Computed values

Within r2SCAN ΔSCF on r2SCAN+rVV10 geometries, a C atom (in C16H41N4Nb; bonded to 2 H, N and C; C-N 1.46 Å, C-C 1.53 Å; one of 5 alike) of reacted Nb(NtBu)(NEt2)3 (turned into C16H41N4Nb (with H2 from the slab, on O)) on OH-terminated α-cristobalite SiO₂(101) bearing 4.9 single Si–OH groups per square nanometer (adsorption density 0.61 nm⁻²) (remark: not checked against measurements; other products may be lower) is found to have a core-level C 1s binding-energy shift (relative to C bonded to 2 H, N and C in gaseous Nb(NtBu)(NEt2)3, a mean over 6 such atoms) of 0.75 eV, an initial-state part of the C 1s shift (relative to C bonded to 2 H, N and C in gaseous Nb(NtBu)(NEt2)3, a mean over 6 such atoms) of 1.30 eV and a final-state (screening) part of the C 1s shift (relative to C bonded to 2 H, N and C in gaseous Nb(NtBu)(NEt2)3, a mean over 6 such atoms) of -0.55 eV.